First-principles data

RPBE//r2SCAN+rVV10 run on initially bare Al(110), after adsorbing 17.8 S per nm², reaction H2S(g) → S(surface) + H2(g), 0.90 nm² cell (remark: r2SCAN+rVV10 missed its lab check; a rebuilt layer, which a real surface needn't reach) finished: mean energy change of the reaction on going from zero to this coverage = -1.30 eV
r2SCAN-D4/SMD//B3LYP-D4 run on aqueous cleavage of the In-O bond of In(OH)2(H2O)-OSn(OH)3 (a cluster model of an oxide of In, Ga, Zn or Sn, such as IGZO or ITO) by HF2⁻, explicit solvation by 3 further H2O, 1 mol dm⁻³ etchant, mechanism in which the metal first coordinates the new ligand (remark: this method missed its lab check; rough, as its top isn't a saddle; the metal has fewer neighbors than in many solids, so may react far more easily than its film; the metal may hold too few waters; ωB97M-V's barriers on metals are below measured ones; forms with a further bridge, which can be much lower, were left out) finished: effective activation Gibbs energy at 25 °C (maximum rise above the lowest preceding minimum, reactants included) = 30.1 kJ mol⁻¹, log10(k_Eyring/s⁻¹) per bond at 25 °C with 1 mol/L etchant = 7.5
CCSD(T)//PBE0-D3(BJ) run on the gas-phase reaction TaI5 + H2O → TaI4(OH) + HI (remark: not checked against measurements) finished: molar enthalpy of reaction, Δ_rH_m, at 298 K = -5.4 kJ mol⁻¹
transition-state theory on HSE06-D3(BJ)//r2SCAN+rVV10 run on β-Si3N4(0001) with 6.0 NH2 and 6.0 NH per nm², etch step (*N)HfF3 + H2O(g) → *NH + HfF3(OH)(g) (H2O breaking the last Hf-N back bond; once the site has reacted with 2 HF; Hf in place of the reacting Si atom; the site also has a dative bond to *NH2), 1.50 nm² cell (remark: r2SCAN+rVV10 missed its lab check on barriers; the products lie above the transition state) finished: log10 of the reaction rate per free site in s⁻¹ from the gas phase at 1 Torr and 25 °C = -2.2, log10 of the reaction rate per free site in s⁻¹ from the gas phase at 1 Torr and 250 °C = -0.8, log10 of the reaction rate per free site in s⁻¹ from the gas phase at 1 Torr and 600 °C = 0.0, decadic logarithm of the barrier-crossing rate constant in s⁻¹ from the adsorbed state at 25 °C = 3.2, decadic logarithm of the barrier-crossing rate constant in s⁻¹ from the adsorbed state at 250 °C = 7.1, decadic logarithm of the barrier-crossing rate constant in s⁻¹ from the adsorbed state at 600 °C = 9.1
LDA run on anatase-phase TiO2 with 4 Al substituted for Ti and 2 O atoms removed in a cell of 8 formula units, lowest-energy configuration found, zero stress (remark: the same calculation in r2SCAN+rVV10 missed its lab check; the rutile cell is probably only metastable; the anatase cell is probably only metastable; the anatase cell is partly reconstructed; these methods wrongly put other TiO2 phases below rutile) finished: energy with the rutile phase taken as zero = -207.3 meV per formula unit
r2SCAN+rVV10 run on bare Ru(0001), C atom (bonded to 3 H and S) of intact adsorbed MeSH, coverage 0.99 per nm² (remark: at best metastable, as a reacted form is lower) finished: C-H bond distance = 1.09 Å, C-S bond distance = 1.82 Å, perpendicular height above the outermost heavy atom of the adsorbate-free substrate = 3.2 Å
r2SCAN run on wurtzite ZnO alloyed with Mg at 16.7% of the cation sites, (0001) film, -3% biaxial strain, Zn40Mg8O48 SQS cell, homogeneous polarization switching via the h-BN-like structure (remark: not checked against measurements) finished: switching barrier Eb = 367.1 meV per formula unit, energy of the switched state relative to the initial state, with the dopant sites unchanged = -0.1 meV per formula unit
PBEsol run on Σ53 (950)[001] symmetric tilt grain boundary in bcc Mo (remark: not checked against measurements) finished: separation work = 4.72 J/m2
PBE0-D3(BJ) run on gas-phase reaction BH3(SMe2) → BH3 + Me2S finished: B-S bond length to the leaving ligand in the reactant = 1.924 Å, total bond order to the leaving ligand (Wiberg-Mayer analysis) = 0.86, relaxed force constant of the dissociating bond = 149 N/m, sum of Bader atomic charges over the leaving ligand in the reactant = 0.09 e, ΔE_elec for dissociation into unrelaxed fragments = 183 kJ mol⁻¹
harmonic free energies on r2SCAN+rVV10//rev-vdW-DF2 run on layer of NH3 adsorbates on the mixed Sc–Si termination of ScSi(010) (axis convention c < a < b), in-plane cell area 1.16 nm² (remark: not checked against measurements; rough, and ignores reactions) finished: equilibrium adlayer density at 200 °C in 10 Pa NH3 = 0.9 per nm², equilibrium adlayer density at 300 °C in 10 Pa NH3 = 0.0 per nm², equilibrium adlayer density at 400 °C in 10 Pa NH3 = 0.0 per nm²
PBE0-D3(BJ)//ωB97X-D3(BJ) run on the gas-phase dissociation Si(CF3)F → Si(CF3) + F (remark: not checked against measurements) finished: dissociation energy at 0 K = 6.04 eV
PBE0-D3(BJ)//ωB97X-D3(BJ) run on reaction Mo(OH)4(g) + e⁻ → Mo(OH)3(g) + OH⁻(g) (remark: not checked against measurements) finished: thermochemical reaction threshold ΔE(0 K) = 1.94 eV
DD-r2SCAN run on monoclinic hafnia, substitutional nitrogen on the oxygen site (N_O), O site, CN = 3 (Hf), d_avg = 2.08 Å, M = 0 μB (q = +1), 1 μB (q = 0) (remark: one charge is never the lowest (negative U); a lower electronic state was found; one vibration describes it poorly; the carrier changes its orbital on the way; the host also self-traps holes; such barriers missed their lab check, and real ones can be far lower) finished: classical h⁺ capture barrier (CCD curve crossing, q_initial = 0) = 0.06 eV, ΔEb for h⁺ capture (Marcus), initial charge state 0 = 0.14 eV
ωB97M-V//r2SCAN+rVV10 run on amorphous Al2O3 with 7.2 OH per nm², reaction O-H* + SiHCl3 → O-SiCl3* + H2, 1.11 nm² cell (remark: r2SCAN+rVV10 missed its lab check on barriers; a higher saddle may lie on the way; one patch of a glass that a learned potential made; other bonds change too; the slab has a lower form) finished: transition-state energy referenced to the reactants at infinite separation = -0.19 eV
HSE06 on r2SCAN geometries run on AlN [P63mc], ordered alloy with Sn on 1 of 8 Al sites, wurtzite structure, neutral Al7SnN8 cell of symmetry P3m1, in shear on (10-10) along [-12-10], other stresses relaxed (remark: on a coarse k-mesh that may miss the band edges) finished: bandgap between the highest occupied and lowest unoccupied states at the maximum of the r2SCAN stress–strain curve (zero if the guest species contributes free carriers) = 0.00 eV
ωB97M-V//r2SCAN+rVV10 run on YF3 surface with (010) orientation, reaction Y* + 3 F* + 2 SiH4(g) → Y vacancy + YH2F(g) + 2 SiH3F(g) at a top Y atom (originally bonded to 8 F), surface area of 1.66 nm² per cell (remark: r2SCAN+rVV10 missed its lab check on which materials etch) finished: overall reaction energy per atom removed = 9.11 eV
HSE06 on r2SCAN+rVV10 geometries run on HfO2 (Pbcn, SG 60) with zirconium at 50% of cation sites, fully relaxed, single Hf16Zr16O64 SQS (remark: not checked against measurements) finished: relative energy with respect to the ferroelectric Pca2_1 phase = 19.5 meV per formula unit
RPBE//rev-vdW-DF2 run on the reaction Al(CH3)2* + ScCl3* → Al(CH3)2Cl* + ScCl2* on Al/Sc-terminated Al3Sc(111) (remark: this method puts whole depositions too far uphill) finished: ΔEr (each adsorbed species calculated separately) = 0.75 eV
rev-vdW-DF2 run on H-transfer step from adsorbed RhHCl2 to the Rh(111) surface, RhHCl2* → RhCl2* + H* (remark: this method missed its lab check) finished: activation barrier relative to the adsorbed reactant = 0.01 eV
r2SCAN+SOC + Boltzmann transport with a constant mean free path run on V3CAs [Cmcm], r²SCAN meta-GGA geometry, axes labelled b, c, a from longest to shortest (remark: not checked against measurements) finished: transverse orbital magnetoresistance Δρ/ρ at Bλ = 100 T nm (averaged over three axes) = 3.1 %, transverse orbital magnetoresistance Δρ/ρ at Bλ = 1000 T nm (averaged over three axes) = 58 %, orbital LMR at B × MFP = 100 T nm (mean of three axes) = 0.96 %, orbital LMR at B × MFP = 1000 T nm (mean of three axes) = 15 %
r2SCAN+rVV10 run on arsenic selenide [C2/m], substitutional carbon on the selenium site (C_Se), 4i Wyckoff site, 3 As neighbours, mean distance 2.64 Å finished: nearest-neighbour C–As distance, charge state 0 = 2.00 Å, C displacement from the ideal lattice site, charge state 0 = 1.49 Å, nearest-neighbour C–As distance, charge state -2 = 1.84 Å, C displacement from the ideal lattice site, charge state -2 = 0.66 Å, nearest-neighbour C–As distance, charge state -4 = 1.99 Å, C displacement from the ideal lattice site, charge state -4 = 0.75 Å
r2SCAN run on amorphous InGaZnO4 of low density (4.75 g/cm³), In atom (with a share of the trapped electrons; neighbours O at 2.11, 2.15, 2.20 and 2.24 Å; nearest metal Ga at 2.88 Å; 1.74 Å from the defect) at an O vacancy (charge 0; the missing O was bonded to 2 In and 1 Ga; nearest metals Ga at 1.4 Å, In at 1.7 Å, In at 2.3 Å, Ga at 3.3 Å and Zn at 3.8 Å) (remark: not checked against measurements; a learned potential made the glass; with the core hole its sign may differ) finished: initial-state In 1s core-level binding energy shift relative to the In average in the defect-free film = 0.17 eV, In 1s binding energy shift in the initial-state approximation, relative to the same atom without the defect = 0.45 eV
transition-state theory on HSE06-D3(BJ)//r2SCAN+rVV10 run on 4H-SiC(0001) with each outermost Si atom capped by a single OH, reaction Ru(tmm)(CO)3 → Ru(tmm)(CO)2* + CO (Ru(tmm)(CO)3 = tricarbonyl(trimethylenemethane)ruthenium), lateral cell area 0.98 nm², under 10 Pa of gas (remark: r2SCAN+rVV10 missed its lab check on sticking probabilities; a higher saddle may lie on the way; on the hexagonally stacked one of this polytype's two terraces) finished: Arrhenius activation energy at 250 °C, relative to the adsorbed state = 1.81 eV, log10 k_fwd (k_fwd in s⁻¹, adsorbed reactant) at 250 °C = -4.2, log10 of the reactive uptake coefficient at 250 °C = -17.4
RPBE ΔSCF on r2SCAN+rVV10 geometries run on bare W(110), O atom (in C6H15O3Si; bonded to C and Si) of reacted Si(OEt)4 (split into C6H15O3Si (on W) and C2H5O (on W)), coverage 0.88 per nm² (remark: its lab check passed, but had no case like this; other products may be lower) finished: binding energy Eb of the oxygen 1s level with respect to the Fermi energy after calibration to one experimental line = 531.86 eV
r2SCAN+rVV10 run on SO2 adsorbed on amorphous SiO2 with 4.1 OH per nm², coverage 0.69 per nm², intact (remark: one small patch, and a learned potential made the glass; the surface is metastable, as it has a lower form; at best metastable, as a reacted form is lower in r2SCAN+rVV10) finished: total Bader charge summed over the adsorbate atoms, net of nuclear charge = 0.02 e, vacuum-level change caused by the adsorbate = 0.24 eV
r2SCAN-D4//ωB97X-D3(BJ) run on the gas-phase dissociative ionization e⁻ + WCl4(OH) → WCl4 + OH⁺ + 2 e⁻ (remark: not checked against measurements) finished: thermochemical reaction threshold ΔE(0 K) = 16.60 eV
r2SCAN with half a core hole run on amorphous In-Ga-Zn oxide (In:Ga:Zn = 3:1:1), O atom (neighbours Zn at 1.91 Å (which has 4 O), Zn at 2.03 Å (5 O), In at 2.16 Å (6 O), Zn at 2.28 Å (5 O)), defect-free, quenched sample 1, 1 eV broadening, energy scale calibrated to ZnO's measured peak (remark: not checked against measurements; a learned potential made the glass) finished: maximum cross-section σ_max of the 1st of 5 O K-edge absorption peaks = 1.16 Mb, maximum cross-section σ_max of O K-edge absorption peak 2 of 5 = 1.00 Mb, photoabsorption cross-section σ at the 3rd of 5 O K-edge peaks = 0.67 Mb, O K-edge NEXAFS peak height (absolute cross section, 4th of 5 peaks) = 0.57 Mb, O K-edge NEXAFS peak height (absolute cross section, 5th of 5 peaks) = 0.48 Mb
transition-state theory on ωB97M(2)//PBE0-D3(BJ) with Lindemann falloff run on gas-phase reaction Ir(acac)3 → Ir(acac)2(CH3) + CH3C(O)CHCO, acac: acetylacetonate (remark: the same calculation in ωB97M-V missed its lab check on main-group rates; a bond opens before this saddle, over an unknown barrier) finished: common logarithm of an upper bound to k in s⁻¹ at 300 °C, N2 bath gas at 100 Pa = -19.3
HSE06 run on polar orthorhombic (Pca21) Hf0.5Zr0.5O2 with Mn on 9.38% of the cation sites and compensating vacancies on 4.69% of the O sites, stress-free, one quasi-random Zr15Hf14Mn3O61 cell, single domain, axis 1 the long one and 3 along the polarization as counted from fluorite (remark: not checked against measurements) finished: e33 piezoelectric coefficient = -0.79 C/m², e31 piezoelectric coefficient = -0.26 C/m², e32 piezoelectric coefficient = -1.09 C/m², e15 piezoelectric coefficient = 0.12 C/m², e24 piezoelectric coefficient = 0.74 C/m²
CCSD(T)//ωB97X-D3(BJ) run on fragmentation of a free As(SH) molecule into As⁺ + SH⁻ by inelastic electron scattering (remark: not checked against measurements; an atom's spin-orbit lowering may be too small) finished: thermochemical reaction threshold ΔE(0 K) = 9.89 eV
a collision-limit estimate on CCSD(T)//PBE0-D3(BJ) run on gas-phase reaction SbH2(OEt) → SbH2 + OEt (remark: not checked against measurements) finished: log10 of an upper bound on the high-pressure rate constant in s⁻¹ at 200 °C = -11.2, log10 of an upper bound on the high-pressure rate constant in s⁻¹ at 300 °C = -5.9, log10 of an upper bound on the high-pressure rate constant in s⁻¹ at 400 °C = -2.2
PBE0-D3(BJ)//ωB97X-D3(BJ) run on gas-phase dissociative electron attachment e⁻ + In(vinyl)3 → In(vinyl)2⁻ + C2H3 (remark: not checked against measurements) finished: thermochemical reaction threshold ΔE(0 K) = 1.49 eV